first transition state in the aqueous cleavage of the Ga-O bond of [Ga(OH)3-OSi(OH)3]⁻ (a cluster model of a silicate of Ga) by HCl, 3 further explicit waters, etchant at 1 mol/L, its parts already together, a path on which the metal first binds the new group; at this point: Ga-Cl forms / B3LYP-D4/C-PCM (remark: the vibrations don't confirm a saddle) / length of the Ga–O bond to the leaving group: 1.842 Å / bond-forming Ga–Cl distance: 3.595 Å / forming bond–leaving group bond angle: 84 °
first intermediate on the reaction profile for Ga-O bond breaking in water with H₃PO₄ as the etchant (Ga₂O₃ represented by the GaF₂(H₂O)-OGa(OH)₂(H₂O) cluster), 3 further explicit waters, etchant at 1 mol/L, a path on which the metal first binds the new group; at this point: with the bond whole and a new group other than water on the metal / B3LYP-D4/C-PCM / length of the Ga–O bond to the leaving group: 1.962 Å
third transition state in the aqueous cleavage of the Ga-O bond of Ga(OH)2(H2O)-OGa(OH)2(H2O) (a cluster model of Ga2O3) by HF2⁻ with NH4⁺, 3 further explicit waters, etchant at 1 mol/L, its parts already together, a path on which the metal first binds the new group; at this point: Ga-O breaks / B3LYP-D4/C-PCM / length of the Ga–O bond to the leaving group: 2.832 Å / magnitude of the imaginary frequency ν‡: 140 cm^-1
gaseous Ga(OAc)⁺, doublet, cation of: (acetato)gallium / ωB97X-D3(BJ) / r(Ga-O) (center to ligand): 1.939 Å / O-Ga-O bond angle: 68 °
gaseous Ga(hfac), name: (hexafluoroacetylacetonato)gallium / ωB97X-D3(BJ) / r(Ga-O) (center to ligand): 2.085 Å / O-Ga-O bond angle: 83 °
gaseous Ga(thd), thd: 2,2,6,6-tetramethyl-3,5-heptanedionato / PBE0-D3(BJ) / Ga-O bond length (central atom to ligand): 2.022 Å / intrinsic atomic orbital partial charge on the central gallium: 0.41 e / Bader charge of the central Ga atom: 0.73 e
Ga(OH)₂(H₂O)–OSn(OH)₃ molecule in water, before the bond indicated by the dash is attacked / B3LYP-D4/C-PCM / length of the Ga–O bond to the leaving group: 1.844 Å
gaseous Ga(OiPr)2, name: diisopropoxogallium / ωB97X-D3(BJ) / r(Ga-O) (center to ligand): 1.801 Å / O-Ga-O bond angle: 110 °
the transition state in the aqueous cleavage of the Ga-O bond of Ga(OH)2(H2O)-OSi(OH)3 (a cluster model of a silicate of Ga) by OH⁻, 3 further explicit waters, etchant at 1 mol/L, hydrolysis; at this point: Ga-O breaks and 2 H transfers / B3LYP-D4/C-PCM / length of the Ga–O bond to the leaving group: 2.133 Å / magnitude of the imaginary frequency ν‡: 1227 cm^-1
gaseous Ga(OAc)2⁺, singlet, cation of: bis(acetato)gallium / ωB97X-D3(BJ) / r(Ga-O) (center to ligand): 1.902 Å / smallest O–Ga–O bond angle: 69 ° / largest O–Ga–O bond angle: 133 °
gaseous Ga(hfac)⁻, doublet, anion of: (hexafluoroacetylacetonato)gallium / ωB97X-D3(BJ) / r(Ga-O) (center to ligand): 1.964 Å / O-Ga-O bond angle: 92 °
TS1 (Ga(OH)₂(H₂O)-OGa(OH)₂(H₂O) + NH₃, Ga–O cleavage, Ga₂O₃ cluster model, aq.), 3 further explicit waters, etchant at 1 mol/L, a path on which the metal first binds the new group; at this point: Ga-N forms / B3LYP-D4/C-PCM / length of the Ga–O bond to the leaving group: 1.903 Å / magnitude of the imaginary frequency ν‡: 146 cm^-1 / bond-forming Ga–N distance: 2.872 Å / forming bond–leaving group bond angle: 70 °
aqueous Ga–O cleavage intermediate of Ga(OH)₂(H₂O)-OGa(OH)₂(H₂O) (cluster model for Ga₂O₃) with NH₃ as the attacking reagent, 3 further explicit waters, etchant at 1 mol/L, a path on which the metal first binds the new group; at this point: with the bond whole and a new group other than water on the metal / B3LYP-D4/C-PCM / length of the Ga–O bond to the leaving group: 1.892 Å / Ga–N bond distance (new bond): 1.993 Å / ∠(new ligand–central atom–leaving group): 104 °
the intermediate in the aqueous cleavage of the Ga-O bond of GaF2(H2O)-OGa(OH)2(H2O) (a cluster model of Ga2O3) by H2O2 (keeping its O-O bond), 3 further explicit waters, etchant at 1 mol/L, a path on which the metal first binds the new group; at this point: with the bond whole and a new group other than water on the metal / B3LYP-D4/C-PCM / length of the Ga–O bond to the leaving group: 1.985 Å
first intermediate in the aqueous cleavage of the Ga-O bond of Ga(OH)2(H2O)-OGa(OH)2(H2O) (a cluster model of Ga2O3) by oxalic acid, 3 further explicit waters, etchant at 1 mol/L, a path on which the metal first binds the new group; at this point: with the bond whole and a new group other than water on the metal / B3LYP-D4/C-PCM / length of the Ga–O bond to the leaving group: 1.939 Å
second intermediate in the aqueous cleavage of the Ga-O bond of Ga(OH)2(H2O)-OGa(OH)2(H2O) (a cluster model of Ga2O3) by NH2OH (by its O), 3 further explicit waters, etchant at 1 mol/L, a path on which the metal first binds the new group; at this point: with the bond whole and a new group other than water on the metal / B3LYP-D4/C-PCM / length of the Ga–O bond to the leaving group: 1.889 Å